Simulation summary

Q: What does r2SCAN give for the V<sub>Si</sub><sup>0</sup> defect (site 2 of 2) in C<sub>3</sub>Ge<sub>7</sub>Si<sub>2</sub> in Cm (36-atom supercell)?
A: The average outward displacement of the defect's nearest neighbors is -0.204 Å and the maximum change in position of a host atom is 0.346 Å.